Computed values

According to HISS, Mg4Pt3AuAl2 (C2) has a near-Fermi-level density of states (DOS, window half-width ≈ 0.4 eV) of 0.250 states/eV per atom.

At the PBEsol+DMFT level, LiLa2FeO6 (#148) (remark: not the ground state) shows a largest paramagnetic-state d-shell local moment at long times of 2.822 Bohr magnetons and a largest unscreened (instantaneous) d-shell local moment of 3.091 Bohr magnetons.

According to DFT-PBEsol, Si3CO8 (#5) (remark: doubtful) has a harmonic mean of the directional hole effective masses of 5.606 m_0.

At the DFT-PBEsol level, Ti4W (#166) (remark: without LO-TO splitting) shows a top zone-centre optical mode of 242 cm^-1.

At the DFT-PBEsol level, Al3BN4 (P-43m) (at 1.5 GPa) shows a lowest optical phonon frequency at Γ (imaginary shown as negative) of 331.6 cm^-1, an average high-frequency dielectric constant of 4.882, an orientationally averaged refractive index in the long-wavelength limit of 2.209 and a signed birefringence (nε − nω) of 0.000.

At the vdW-DF3-opt2 level, Li2InAlSe4 (#82) shows a theoretical bandgap energy of 2.06 eV.

According to EAM (force field), CoAgCu3 (#160) has a shear modulus (VRH average) of 32.10 GPa, a Young's modulus E in the Hill approximation of 88.83 GPa, an elastic stiffness coefficient c11 of 175.8 GPa, an elastic stiffness coefficient c12 of 99.56 GPa, an elastic stiffness coefficient c13 of 92.49 GPa and an elastic stiffness coefficient c33 of 228.7 GPa.

At the AM05 level, ZrTiHfN3 (#44) (keeping the ZrTiNbN3 lattice) shows a near-Fermi-level density of states (DOS, window half-width ≈ 0.2 eV) of 0.363 states/eV per atom.

At the DFT-PBEsol level, CuS (#186) (ε_biax = +1.2% in the (0001) plane) shows a lowest optical phonon frequency at Γ (imaginary shown as negative) of 22.20 cm^-1.

At the DFT-PBEsol level, AgCd2AlTe4 (#121) shows a harmonic mean of the directional hole effective masses of 0.226 m_0, a shear modulus (VRH average) of 15.60 GPa, a Young's modulus E in the Hill approximation of 41.97 GPa, an elastic stiffness coefficient c11 of 58.78 GPa and an elastic stiffness coefficient c12 of 38.44 GPa.

When BaAl2O4 (P63) is measured, the band gap is 5.8 eV (approximate). At the DFT-HSE06 level, high-temperature hexagonal BaAl2O4 shows a theoretical minimum direct energy gap of 5.760 eV.

According to Hartree-Fock+SOC, Mg2TiO4 (#12) (keeping the Mg2HfO4 lattice) has a theoretical minimum direct energy gap of 13.01 eV.